| crystal | space group | system | method | remark | result |
|---|---|---|---|---|---|
| dissociative electron capture by MoF(OH) in the gas phase giving MoF + OH⁻ | - | - | CCSD(T)//ωB97X-D3(BJ) | not checked against measurements | 0 K thermochemical threshold energy 2.45 eV |
| Si(001)–SiO2 interface model 3 | - | Si atom (bonded to 3 Si at 2.35 to 2.42 Å; 2.0 Å from the defect's centre; 3.9 Å into the Si from the interface) at a Si vacancy (charge 0; 4.8 Å into the Si from the interface) in a stack | PBEsol ΔSCF on HSE06 geometries | atoms' shifts narrowly missed their lab check; one small model of the interface; the frozen core made Si's shifts 12% too large in test molecules | Si 2p binding energy minus its mean over interior atoms of the silicon without the defect 0.21 eV; initial-state (IS) core-level shift ΔE_IS of Si 2p, with the mean binding energy inside the defect-free silicon taken as zero 0.44 eV; screening contribution to the Si 2p binding-energy shift with respect to the average inside the silicon without the defect -0.23 eV |
| an adlayer of chd on Ir(111) | - | 1.03 nm² cell, chd: 1,3-cyclohexadiene | RPBE//rev-vdW-DF2 | not checked against measurements | mean energy of adsorption per adsorbed species at 1.0 nm⁻² (more negative = stronger binding, zero = unbound) -0.82 eV; mean energy of adsorption per adsorbed species at 1.9 nm⁻² (more negative = stronger binding, zero = unbound) -0.56 eV; mean energy of adsorption per adsorbed species at 2.9 nm⁻² (more negative = stronger binding, zero = unbound) -0.22 eV |
| H2O2 adsorbed on hydroxylated anatase TiO2(001), with 4.7 terminal OH per nm² | - | coverage 0.78 per nm², intact | HSE06-D3//r2SCAN+rVV10 | not checked against measurements; the real surface's reconstruction is left out | adsorption energy E_ads (negative = exothermic) -0.64 eV |
| bare α-quartz SiO2(0001), closed by siloxane bridges | - | etch step (*O)4Si + HF(g) → (*O)3SiF + *OH (HF breaking the Si-O back bond), lateral cell area of 1.44 nm² | r2SCAN+rVV10 | not checked against measurements | pre-reaction adsorption energy, negative for a bound state -0.26 eV; ΔE_rxn (separated reactants → product) 1.00 eV |
| wurtzite AlN with 25% Y on the cation sublattice | - | zero external stress, random alloy modelled by one Al36Y12N48 SQS | r2SCAN+rVV10 | this method missed its lab check | thickness-mode electromechanical coupling coefficient kt² 11.2 % |
| Si-substituted HfO2 (monoclinic, P21/c) with a Si cation fraction of 3.12% | - | zero external stress, random alloy modelled by one Hf31SiO64 SQS | HSE06 | not checked against measurements | calculated bandgap energy (counting any defect levels) 5.74 eV |
| S substituting for one Pt atom at a depth of 2.3 Å in Pt(111) | - | sulfur relaxes away from the ideal site | BEEF-vdW on rescaled rev-vdW-DF2 geometries | the same calculation in rev-vdW-DF2 missed its lab check on pure metals | substitutional formation energy E_f (μ_S from gaseous H2S minus H2, μ_Pt from bulk solid Pt) 0.64 eV; seg. energy (ref. like site at depth 4.6 Å, negative favors this site) -0.30 eV |
| zinc-blende ZnS | - | arsenic at the sulfur position (As_S), each chemical potential set to the energy per atom of the pure element | r2SCAN with HSE06 band edges | not checked against measurements | defect formation energy E^f for a mid-gap Fermi level 2.33 eV; ground-state defect charge for E_F − E_V = E_g/2 -1 e |
| amorphous oxide with a metal composition of In:Ga:Zn = 2:1:1 | - | O atom (bonded to 1 In and 3 Zn at 1.99 to 2.22 Å), defect-free quenched configuration #6 | HSE06 on r2SCAN geometries | such values missed their lab check; a learned potential made the glass | oxygen-17 quadrupolar coupling C_Q -1.90 MHz |
| the gas-phase dissociative electron attachment e⁻ + GaMe(NHtBu) → GaMe + NHtBu⁻ | - | - | r2SCAN-D4//ωB97X-D3(BJ) | not checked against measurements | 0 K thermochemical threshold energy 1.28 eV |
| RuAl | Pm-3m | Cu migration by the vacancy mechanism, on Al's site, paired with a vacancy of Al | PBEsol on r2SCAN geometries | the same calculation in r2SCAN missed its lab check; a structure wasn't relaxed in its final electronic state; an upper bound; the vacancy wasn't relaxed in its final electronic state | Q at fixed vacancy concentration 3.10 eV |